According to r2SCAN ΔSCF on r2SCAN+rVV10 geometries, a surface O atom (bonded to 2 Hf, and to Ta of the adsorbate; 0.1 Å below the adsorbate-free surface's top heavy atom) beside the adsorbed product of the step O-H* + Ta(NMe2)5 → O-Ta(NMe2)4* + HNMe2 on surface-hydroxylated m-HfO2(001) (7.6 OH_br/nm²) (adsorbed at a surface density of 0.95 × 10¹⁴ per cm²) (remark: its lab check passed, but had no case like this; the product may have lower forms) has a core-level O 1s binding energy (from the vacuum level of the adsorbate-free surface, calibrated to one measured line) of 534.76 eV, a core-level O 1s binding-energy shift (relative to the substrate's own line) of -0.54 eV, an initial-state part of the O 1s shift (relative to the substrate's own line) of -0.51 eV and a final-state (screening) part of the O 1s shift (relative to the substrate's own line) of -0.03 eV.